compound  space group  theory  density of states within about 0.2 eV of the Fermi energy [states/eV per atom]
IrTa2Ge2  No. 12  r2SCAN  0.358